Simulation summary

Formula	Space group	System	Functional	Remark	Defect formation energy [eV]
rock-salt sodium hydride	-	neutral lithium interstitial (Li$_{\mathrm{i}}$), 32-atom cell, H-rich	GGA-PBEsol	doubtful	1.97
ordered Mg$_{0.25}$Zn$_{0.75}$O	Pm-3m	neutral magnesium on the zinc site (MgZn), 32-atom cell, from the pure elements	GGA-PBE	-	-2.83
GST124 (GeSb$_2$Te$_4$)	R-3m	neutral tellurium on the antimony site (TeSb), 28-atom cell, from the pure elements	LDA	doubtful: it includes the strain energy of another functional's geometry	-0.08
ordered Sc$_{0.8}$In$_{0.2}$N	R-3m	neutral nitrogen self-interstitial (N$_{\mathrm{i}}$), 30-atom cell, from the pure elements	GGA-PBEsol	-	3.13
CuPt-ordered InP$_{0.5}$As$_{0.5}$	-	neutral indium-site vacancy (VIn) (next to 1 As and 3 P), 28-atom cell, from the pure elements	PET-OMat-S+D3(BJ) (machine-learned potential)	-	3.77
WMoSeTe3	P3m1	neutral O interstitial, 24-atom cell, from the pure elements	LDA	doubtful: it includes the strain energy of another functional's geometry	0.18
alpha-germanium monotelluride	R3m	neutral germanium-site vacancy (VGe), 32-atom cell, Ge-rich	GGA-PBEsol	-	0.68
GaAlPSb	Pmm2	neutral gallium on the aluminum site (GaAl), 32-atom cell, from the pure elements	PET-OMat-S (machine-learned potential)	-	0.22